First-principles data

* TaZr₂TiO₈ in C2/m: DFT-PBE (remark: doubtful) near-Fermi-level density of states (DOS, window half-width ≈ 0.4 eV) 0.275 states/eV per atom, spin polarization around the Fermi energy 64.65 %
* Sn₂Pt₂SSe₇ in P3m1: rev-vdW-DF2 near-Fermi-level density of states (DOS, window half-width ≈ 0.4 eV) 0.175 states/eV per atom
* Ta₂NbN₃ in P6̄m2: PW91 near-Fermi-level density of states (DOS, window half-width ≈ 0.4 eV) 0.271 states/eV per atom
* TaNb₃V₂N₆ in P3m1, (0001) plane strained biaxially by -0.75%: SCAN near-Fermi-level density of states (DOS, window half-width ≈ 0.4 eV) 0.136 states/eV per atom
* Hf₃ReS₄Se₄ in P3m1, under an applied pressure of 4 GPa: DFT (LDA) near-Fermi-level density of states (DOS, window half-width ≈ 0.4 eV) 0.358 states/eV per atom, maximum local spin moment 0.002 Bohr magnetons
* TaNbCN in P-6: DFT-PBE near-Fermi-level density of states (DOS, window half-width ≈ 0.4 eV) 0.369 states/eV per atom
* tin in Pm3̄m: DFT (LDA) near-Fermi-level density of states (DOS, window half-width ≈ 0.4 eV) 0.539 states/eV per atom
* TaNb₄VN₆ in P4/mmm: TPSS near-Fermi-level density of states (DOS, window half-width ≈ 0.4 eV) 0.497 states/eV per atom, spin polarization around the Fermi energy 8.85 %, maximum local spin moment 1.153 Bohr magnetons
* RuIrCu6Al8 in Cmmm, +0.5% uniaxial strain along [100]: DFT-PBE near-Fermi-level density of states (DOS, window half-width ≈ 0.4 eV) 0.300 states/eV per atom, E_strained − E_unstrained 0.116 meV atom⁻¹, σ (uniaxial, tension positive) 0.471 GPa
* PtCrO₂ in C2/m: DFT-PBEsol near-Fermi-level density of states (DOS, window half-width ≈ 0.4 eV) 0.188 states/eV per atom, maximum local spin moment 2.564 Bohr magnetons
* TaTi2C2Si in P3m1: DFT-r2SCAN near-Fermi-level density of states (DOS, window half-width ≈ 0.4 eV) 0.312 states/eV per atom
* titanium aluminum carbide 312 in P6₃/mmc: DFT (LDA) near-Fermi-level density of states (DOS, window half-width ≈ 0.4 eV) 0.327 states/eV per atom
* Mo2CoNiSi8 in P2/m, at 8 GPa: DFT-PBE near-Fermi-level density of states (DOS, window half-width ≈ 0.4 eV) 0.316 states/eV per atom
* Ta₂NbMoCo₈ in P3m1, (0001) plane strained biaxially by +2.4%: DFT-PBE near-Fermi-level density of states (DOS, window half-width ≈ 0.4 eV) 1.497 states/eV per atom, spin polarization around the Fermi energy -12.61 %, maximum local spin moment 1.266 Bohr magnetons, E_strained − E_unstrained 15.61 meV atom⁻¹, mean biaxial stress (tension positive) 8.636 GPa
* Li4CTe6O in P-62m: DFT-PBEsol (remark: doubtful) near-Fermi-level density of states (DOS, window half-width ≈ 0.4 eV) 0.412 states/eV per atom
* Pd₃Ni₅Si₈ in Pm: PW91 near-Fermi-level density of states (DOS, window half-width ≈ 0.4 eV) 0.299 states/eV per atom
* Co₂Pt₅NiSi₈ in Cm: DFT-r2SCAN near-Fermi-level density of states (DOS, window half-width ≈ 0.4 eV) 0.233 states/eV per atom
* orthorhombic copper monoselenide: vdW-DF-C09 near-Fermi-level density of states (DOS, window half-width ≈ 0.4 eV) 0.392 states/eV per atom
* ZrWMo₄N₆ in P3m1: vdW-DF-cx near-Fermi-level density of states (DOS, window half-width ≈ 0.4 eV) 0.413 states/eV per atom
* WMoAl10 in P312, +0.75% uniaxial strain along [1-100]: DFT (LDA) near-Fermi-level density of states (DOS, window half-width ≈ 0.4 eV) 0.182 states/eV per atom, E_strained − E_unstrained 0.589 meV atom⁻¹, σ (uniaxial, tension positive) 1.714 GPa
* TaNbRu₂ in P4mm, (110) plane strained biaxially by +4.5%: DFT-r2SCAN near-Fermi-level density of states (DOS, window half-width ≈ 0.4 eV) 0.768 states/eV per atom, E_strained − E_unstrained 55.25 meV atom⁻¹, mean biaxial stress (tension positive) 11.17 GPa
* Fe₂CoPd in P4mm: DFT-PBE near-Fermi-level density of states (DOS, window half-width ≈ 0.4 eV) 0.765 states/eV per atom, spin polarization around the Fermi energy -57.91 %, maximum local spin moment 2.957 Bohr magnetons
* InNaO in P4/mmm: DFT-r2SCAN near-Fermi-level density of states (DOS, window half-width ≈ 0.4 eV) 0.209 states/eV per atom
* LiV2O4 in P21/m, -4.5% uniaxial strain along [001], other dimensions held: DFT-PBEsol near-Fermi-level density of states (DOS, window half-width ≈ 0.4 eV) 0.526 states/eV per atom, spin polarization around the Fermi energy 81.58 %, maximum local spin moment 1.337 Bohr magnetons
* GeBiSbTe4 in C2/m, +2% biaxial strain in the (001) plane: DFT-r2SCAN (remark: doubtful: the average over energy may be far from the value at the Fermi level itself, and can even change the other way) near-Fermi-level density of states (DOS, window half-width ≈ 0.4 eV) 0.401 states/eV per atom
* Ir₁₁Ni in P6̄m2: DFT-PBE near-Fermi-level density of states (DOS, window half-width ≈ 0.4 eV) 1.312 states/eV per atom
* Ga₂NAs in Cm, (001) plane strained biaxially by +0.5%: DFT-PBEsol near-Fermi-level density of states (DOS, window half-width ≈ 0.4 eV) 0.084 states/eV per atom, E_strained − E_unstrained 0.409 meV atom⁻¹, mean biaxial stress (tension positive) 0.815 GPa
* Sr₃P₂As₄Cl₄ in P3m1: r2SCAN+rVV10 (remark: doubtful) near-Fermi-level density of states (DOS, window half-width ≈ 0.4 eV) 0.416 states/eV per atom
* β-tantalum metal in P4₂/mnm: revPBE near-Fermi-level density of states (DOS, window half-width ≈ 0.4 eV) 0.860 states/eV per atom
* Al₃V₃P₈ in R3: DFT-PBEsol near-Fermi-level density of states (DOS, window half-width ≈ 0.4 eV) 0.468 states/eV per atom, spin polarization around the Fermi energy 72.10 %, maximum local spin moment 2.161 Bohr magnetons
* Y2Mn2Se7 in Fd-3m: DFT-r2SCAN (remark: not the ground state) near-Fermi-level density of states (DOS, window half-width ≈ 0.4 eV) 0.274 states/eV per atom, spin polarization around the Fermi energy 39.55 %, maximum local spin moment 3.446 Bohr magnetons
* NbZr3O8 in P-4m2: rev-vdW-DF2 (remark: doubtful) near-Fermi-level density of states (DOS, window half-width ≈ 0.4 eV) 0.255 states/eV per atom